DFT results

A Zn atom (with a share of the trapped electrons; neighbours O at 2.01 and 2.04 Å; H at 1.77 Å; nearest metal Ga at 2.41 Å; 1.25 Å from the defect) at an O vacancy with one H 2.3 Å away (charge -1; as H on metal; the missing O was bonded to 1 Ga and 3 Zn; the metals nearest to the vacant site are Zn at 1.3 Å, Ga at 1.5 Å, Zn at 2.0 Å, Zn at 2.4 Å and Zn at 3.5 Å) in a-GaZnO (Ga:Zn = 1:5) was studied in HSE06 ΔSCF on r²SCAN geometries (remark: not checked against measurements; a learned potential made the glass; metals trap two of the electrons, and in HSE06 such forms are almost never as stable as charge +1; without the cell's charged background, about 0.2 eV higher per unit of positive charge), where its Zn 2p core-level shift (CLS) from the mean Zn binding energy in the pristine film equals 0.17 eV. Within LAK ΔSCF on r²SCAN geometries, a Zn atom (neighbours O at 1.90, 1.98, 2.03 and 2.04 Å; nearest metal Zn at 2.69 Å) in amorphous indium gallium zinc oxide with an atomic ratio of In:Ga:Zn = 1:3:6 (defect-free, melt-quenched sample 7) (remark: not checked against measurements; a learned potential made the glass) is found to have a Zn 2p core-level shift (CLS) from the mean Zn binding energy in the pristine film of 0.45 eV. Within r²SCAN ΔSCF, a Zn atom (neighbours O at 1.95, 1.96, 1.98 and 1.99 Å; nearest metal Zn at 2.81 Å; 2.31 Å from the defect) at interstitial H (charge +1; as a hydroxyl; nearest metals Zn at 2.3 Å, Zn at 2.4 Å, Zn at 2.6 Å, Zn at 2.6 Å and Zn at 2.6 Å) in a-InZnO (In:Zn = 1:2) (remark: not checked against measurements; a learned potential made the glass; without the cell's charged background, about 0.2 eV higher per unit of positive charge) is found to have a Zn 2p core-level shift (CLS) from the mean Zn binding energy in the pristine film of 0.52 eV.